Computed values

crystal	space group	case	method	remark	result	experiment
C8H5ClN4	No. 2	-	r²SCAN+D3(BJ)-ATM	-	mean electron mass 2.30 m_e	-
Ni2PtAl3	No. 156	-	LDA	-	density of states within about 0.2 eV of the Fermi level 0.502 states/eV per atom	-
Hg2CaGe	No. 225	-	PET-OMAD-S (machine-learned potential)	doubtful: the cell is unstable against strain in DFT	elastic constant C11 44.29 GPa; elastic constant C12 54.20 GPa; elastic constant C44 13.54 GPa	-
Ca6SiGe5	No. 5	-	r2SCAN	-	energy of formation -0.73 eV/atom	-
CsKCu2C4	No. 123	biaxial ε∥ = +1%, (001) plane	r2SCAN	-	volume 26.4 Å³/atom	-
Cs4TaNb3N8	No. 81	-	TASK	-	onset of strong absorption (10 per μm) 2.825 eV; reflectance at 589 nm 19.84 %; refractive index at 589 nm 2.606; extinction coefficient at 589 nm 0.000; refractive index at 193 nm 2.098; extinction coefficient at 193 nm 0.629	-
SrHOI	No. 12	-	r2SCAN	-	volume 24.0 Å³/atom	-
VTi2Pt2S10	No. 164	in the VSn2Pt2S10 lattice	SCAN+rVV10	-	net moment 0.07 μB/atom	-
Co4Rh	No. 87	under 16 GPa	LDA	-	density of states within about 0.2 eV of the Fermi level 1.749 states/eV per atom; spin polarisation near the Fermi level 13.65 %; largest spin moment on one atom 0.667 μB	-
In4Al3As4Bi3	R3m	-	PBEsol	-	energy of formation -0.07 eV/atom	-
TaPt	No. 221	-	MS2	-	theoretical band gap 0.00 eV	TaPt (phase not stated): band gap = 0 eV (a metal, no gap)
Ti8Pt	I4/mmm	-	SCAN+rVV10	doubtful: it includes the strain energy of another functional's geometry	energy of formation -0.25 eV/atom	-
ordered InTe0.5Se0.5	No. 156	-	sX-LDA	-	mean electron mass 0.08 m_e	-
Ce2SnO	No. 129	-	PBEsol+SOC	-	density of states within about 0.2 eV of the Fermi level 3.679 states/eV per atom; largest spin moment on one atom 0.707 μB; largest orbital moment on one atom, in size 0.718 μB	-
C14H8O2	P21/c	at 1 GPa	r²SCAN+D3(BJ)	doubtful	hole mass (harmonic mean over directions) 3.610 m_e	-
Ag8In3Sb	No. 160	-	r2SCAN	-	energy of formation 0.05 eV/atom	-
TaPt3	Pm-3m	+1% biaxial strain in the (110) plane	HSE06	-	density of states within about 0.2 eV of the Fermi level 0.904 states/eV per atom; mean Fermi velocity 3.471 10⁵ m/s	-
BaNiO3	No. 186	biaxial ε∥ = +2%, (10-10) plane	r2SCAN	doubtful	mean electron mass 1.62 m_e	-
UCo2	No. 227	-	PBEsol	doubtful: the average over energy may be far from the value at the Fermi level itself, and can even change the other way	density of states within about 0.2 eV of the Fermi level 1.488 states/eV per atom	-
ordered Sn0.8Ge0.2Te	No. 139	uniaxial [001] strain of -1.5%	r2SCAN	-	mean transverse strain 0.023 %	-
Mn2AlInN	No. 123	-	HSE06	-	density of states within about 0.2 eV of the Fermi level 0.265 states/eV per atom; spin polarisation near the Fermi level -27.66 %; largest spin moment on one atom 3.788 μB	-
MoCo5Al2	No. 166	-	r2SCAN	doubtful	density 7.674 g/cm³; mean distance to the nearest neighbour 2.459 Å; lattice constant a 4.084 Å; lattice constant c 19.98 Å; mean distance from the Mo site to its 8 nearest neighbours 2.526 Å	-
VNi2Se6	No. 12	-	r²SCAN+rVV10	-	density 5.923 g/cm³; mean distance to the nearest neighbour 2.390 Å; lattice constant a 11.66 Å; lattice constant b 3.446 Å; lattice constant c 9.935 Å; β of the conventional cell 115.6 °	-
Sn2GeSi5	P1	-	PET-MAD-S 1.6 (machine-learned potential)	-	bulk modulus 70 GPa	-
BaCrS2	No. 129	biaxial ε∥ = -3%, (001) plane	TM	-	density of states within about 0.2 eV of the Fermi level 0.139 states/eV per atom; spin polarisation near the Fermi level 54.47 %; largest spin moment on one atom 3.455 μB; energy relative to the unstrained cell 23.22 meV/atom; mean in-plane stress, positive in tension -5.496 GPa	-
Zr4ZnCdC2	P-6m2	-	r2SCAN	-	volume 17.7 Å³/atom	-
GeSc2S4	No. 119	-	optB88-vdW	-	hole mass (harmonic mean over directions) 0.312 m_e	-
Hf3ZrS6Se2	C2/m	-	vdW-DF	-	hole mass (harmonic mean over directions) 0.320 m_e	-
NCl	No. 216	-	rMGGAC	-	density of states within about 0.2 eV of the Fermi level 0.991 states/eV per atom; mean Fermi velocity 3.566 10⁵ m/s	-
Sr	No. 229	biaxial ε∥ = -0.75%, (111) plane	WC	-	density of states within about 0.2 eV of the Fermi level 1.336 states/eV per atom; mean Fermi velocity 2.595 10⁵ m/s	-
VW3	No. 71	-	MS-B86bl	-	density of states within about 0.2 eV of the Fermi level 0.392 states/eV per atom; mean Fermi velocity 7.215 10⁵ m/s	-
KCd2Ge2As3	R-3m	-	PBEsol	-	volume 25.6 Å³/atom	-